Ge3N4O2Ti (space group P1) was studied in MACE-MPA-0 (machine-learned potential), where its shear modulus (Hill average) equals 37.92 GPa, its Young's modulus (Hill average) equals 90.24 GPa, its highest zone-centre vibration of the computed cell equals 730.5 cm⁻¹, its energy of mixing from Ti2N2O and Ge2N2O in the Cmc21 structure equals 40.03 meV/atom, its Poisson's ratio (Hill average) equals 0.190 and its longitudinal speed of sound in a polycrystal equals 4.981 km/s.